Calculated properties

ZrTi3Si4 (space group Pm); PET-OMAD-S (machine-learned potential) (remark: without LO-TO splitting); highest optical phonon frequency at Γ: 444 cm⁻¹
MgLi2 (space group Fd-3m), +2% biaxial strain parallel to (001); SevenNet-0 (machine-learned potential) (remark: without LO-TO splitting); highest optical phonon frequency at Γ: 448 cm⁻¹
IrCu2 (space group P-3m1); GGA-PBE (remark: without LO-TO splitting); highest optical phonon frequency at Γ: 238 cm⁻¹
CSi13 (space group R3); GGA-PBEsol (remark: without LO-TO splitting); highest optical phonon frequency at Γ: 684 cm⁻¹
IrCo5 (space group Amm2); SevenNet-l3i5 (machine-learned potential) (remark: without LO-TO splitting); highest optical phonon frequency at Γ: 299 cm⁻¹
AgInCl4 (space group C2/m), -0.75% biaxial strain parallel to (100); PBE+D3(BJ) (remark: without LO-TO splitting); highest optical phonon frequency at Γ: 282 cm⁻¹
CoCuAl2 (space group P4/mmm); PET-OMat-S (machine-learned potential) (remark: without LO-TO splitting); highest optical phonon frequency at Γ: 354 cm⁻¹
KIn2Cl3 (space group Immm); DFT-LDA (remark: without LO-TO splitting); highest optical phonon frequency at Γ: 160 cm⁻¹